DFT results

With PBE+D3, we obtain for a neutral phosphorus-site vacancy (VP) (site 2 of 2) in ordered AlP₀.₇₅As₀.₂₅ (No. 38) (biaxially strained by -1.2% in the (001) plane, cell of 32 atoms) a net spin moment of the cell of 0.999 μB and a largest spin moment on one atom of 0.319 μB.

With PBE+D3(BJ), we obtain for iron replacing tungsten (FeW) (site 2 of 3) in ordered W₀.₇₅Mo₀.₂₅S₂ (No. 25) (on 1 of 6 sublattice sites) a net spin moment of the cell of 2.003 μB and a largest spin moment on one atom of 1.738 μB.